{"formula": "a-SiO2 surface with OH coverage of 4.1 nm⁻²", "case": "etch step (*O)3SiF + COF2(g) → (*O)2SiF2 + *OCOF (COF2 breaking the Si-O back bond), Si center, neighbors before reaction F (1.58 Å), O (1.60 Å), O (1.61 Å) and O (1.63 Å), scission of the 1.63 Å bond, 1.45 nm² cell", "xc": "HSE06-D3(BJ)//r2SCAN+rVV10 with a CCSD(T) cluster correction", "remark": "not checked against measurements; one patch of a glass that a learned potential made; one site of one small amorphous model; the reference surface relaxed to a lower form; the surface is metastable, as it has a lower form", "reactant adsorption energy (negative if bound) [eV]": -0.42, "ΔE (separated reactants → product) [eV]": -1.70}
{"formula": "otherwise hydrogen-covered silicon (001)-(2×1) surface", "case": "reaction SiH3CH3(g) → SiH2CH3* + H* (dissociative adsorption) at neighbouring atoms of two dimers in one row (bare Si and bare Si), lateral cell area of 2.36 nm²", "xc": "rev-vdW-DF2//r2SCAN+rVV10", "remark": "not checked against measurements", "adsorption energy before reaction (negative if bound) [eV]": -0.48, "reaction energy ΔE, separated reactants → product [eV]": -2.47}
{"formula": "Si(110) surface with its remaining dangling bonds terminated by H", "case": "reaction GeH4(g) → GeH3* + H* (dissociative adsorption; GeH3 goes to the Si atom and H to the Ge atom) at two bonded surface atoms (bare Si and bare Ge), lateral cell area of 1.25 nm²", "xc": "HSE06-D3(BJ)//r2SCAN+rVV10 with a ωB97M-V cluster correction", "remark": "not checked against measurements", "adsorption energy before reaction (negative if bound) [eV]": -0.40}
{"formula": "Ge(100)-(2×1) with 0.5 ML OH and 0.5 ML H, one of each per dimer, every OH on the same side of the dimer row", "case": "reaction O-H* + ZrCl4 → O-ZrCl3* + HCl (first ligand exchange), lateral cell area of 1.28 nm²", "xc": "ωB97M-V//r2SCAN+rVV10", "remark": "not checked against measurements", "adsorption energy before reaction (negative if bound) [eV]": -1.84, "net reaction energy including product desorption, from separated reactants to separated products [eV]": -0.89, "reaction energy from separated reactants to adsorbed products, before desorption [eV]": -0.97, "energy required to desorb the gaseous product [eV]": 0.09}
{"formula": "β-Si3N4(0001) with 6.0 NH2 and 6.0 NH per nm²", "case": "etch step (*N)2(*NH)Si(SH) + HF(g) → (*N)2(*NH)SiF + H2S(g) (HF replacing SH), 1.50 nm² cell", "xc": "HSE06-D3(BJ)//r2SCAN+rVV10 with a ωB97M-V cluster correction", "remark": "not checked against measurements", "reactant adsorption energy (negative if bound) [eV]": -0.40, "reaction energy ΔEr (free reactants → free products) [eV]": -0.84, "reaction energy from separated reactants to adsorbed products [eV]": -1.15, "E_des of the gaseous product [eV]": 0.31}
{"formula": "bare a-HfO2", "case": "etch step *Hf + *OH + HBr(g) → *Hf-Br + H2O(g) (HBr turning OH into H2O; once the site has reacted with 1 HBr), A = 1.19 nm² per surface cell", "xc": "HSE06-D3(BJ)//r2SCAN+rVV10", "remark": "not checked against measurements; one patch of a glass that a learned potential made", "adsorption energy before reaction (negative if bound) [eV]": -0.75, "reaction energy ΔE = E(separated products) − E(separated reactants) [eV]": 0.69, "most favorable ΔEr among the sites examined, with reactants and products both at infinite separation [eV]": 0.17, "reaction energy from the separated reactants to the adsorbed products, before desorption [eV]": -0.06}
{"formula": "hydroxylated monoclinic ZrO2(001), with 7.5 bridging OH per nm²", "case": "reaction O-H* + HfCp(NMe2)3 → O-Hf(C5H5)(NMe2)2* + HNMe2 (first ligand exchange), 1.07 nm² cell", "xc": "HSE06-D3(BJ)//r2SCAN+rVV10", "remark": "not checked against measurements; a ligand has slipped in that state", "reactant adsorption energy (negative if bound) [eV]": -1.58}